First-principles data

crystal	system	method	net spin on the atom (in its Voronoi cell) [electrons]
C-type yttrium oxide	substitutional Cl on the O site, charge 0, spin 1/2, about C1 symmetry, nucleus: Y with 6 O at 2.24 to 2.38 Å, 3.65 Å from the atom with the most spin	r2SCAN on HSE06 geometries	0.109